[transition-state theory on ωB97M-V//r2SCAN+rVV10] a-SiO2 (4.1 OH/nm²), reaction BuCCH → C6H10(HO)* (in which the surface's Si-O bond parts, with what it took from the surface in brackets; BuCCH = 1-hexyne), lateral cell area 1.45 nm², under 10 Pa of gas (remark: r2SCAN+rVV10 missed its lab check on sticking probabilities; one patch of a glass that a learned potential made; the slab has a lower form; with estimated vibrations): lg(k/s⁻¹) for the reaction starting from the adsorbed state, 250 °C = -11.8